Calculated properties

[rev-vdW-DF2] hexagonal SiTe (P6_3/mmc): DOS within ~0.2 eV of E_F = 0.280 states/eV per atom, mean Fermi velocity ⟨v_F⟩ = 7.240 10⁵ m/s, ΔE (vs. Cmc21 phase) = 249.2 meV per atom
[GGA-PBEsol] rhombohedral Zr2Nb5 (R-3m): volume = 19 Å3/atom
[DFT-LDA] hexagonal KZnP (P6_3/mmc) (remark: doubtful: it includes the strain energy of another functional's geometry): formation energy per atom = -0.5 eV atom⁻¹
[HSE] half-Heusler TiPtGe (F-43m), ε_biax = +3% in the (110) plane: theoretical band-gap energy = 1.3 eV
[MS-PBEl] BaSrZnAg (F-43m): volume = 33 Å3/atom
[GGA-PBEsol] cubic Ag3VTe4 (P-43m), ε_biax = -1% in the (110) plane: energy difference ΔE with respect to the unstrained lattice = 0.631 meV per atom, average in-plane stress (σ_xx + σ_yy)/2 (tensile > 0) = -0.324 GPa
[r2SCAN+SOC] MgLuCu3Ag (R3m): formation energy per atom = -0.2 eV atom⁻¹
[r²SCAN] monoclinic Zn2PbSiN4 (Pm): D_calc = 6.886 g/cc, average nearest-neighbour interatomic distance = 1.880 Å, cell length a = 5.354 Å, lattice parameter b = 3.227 Å, c-axis length = 5.892 Å, conventional unit cell angle β = 90.79 °
[GFN1-xTB (tight binding)] cubic Rh7Sn (Fm-3m): v_L (polycrystal) = 5.307 km/s, shear sound speed (polycrystalline) = 2.888 km/s, Debye temperature (elastic) = 398.4 K
[GGA-PBEsol] orthorhombic PbSiO4 (Cmmm): lowest optical phonon frequency at Γ (imaginary shown as negative) = 65.82 cm^-1
[r²SCAN] tetragonal ordered Mg0.25Zn0.25Cd0.25Hg0.25Se (I-4): hole effective mass m_h* harmonically averaged over directions = 0.274 mₑ, largest normal-mode wavenumber at the simulation cell's Brillouin-zone center = 275.2 cm^-1, E_mix (ref. Mg2CdHgSe4 and Zn2CdHgSe4, both I-42m) = 0.976 meV per atom
[MACE-MPA-0 (machine-learned potential)] orthorhombic CaMg2S3 (Immm) (remark: without LO-TO splitting): highest phonon wavenumber at q = 0 (without LO–TO splitting) = 299 cm^-1
[rSCAN] Ti2WC2Si (P63mc): DOS within ~0.4 eV of E_F = 0.330 states/eV per atom
[GGA-PBEsol] tetragonal YAg2Ga2 (I4/mmm): lowest optical phonon frequency at Γ (imaginary shown as negative) = 70.88 cm^-1
[evGW0@r2SCAN] MgZnSSe (Pmm2): theoretical E_g (direct) = 3.826 eV
[GGA-PBEsol] tetragonal LiIn2PS2 (I-4m2): B_0 = 46 GPa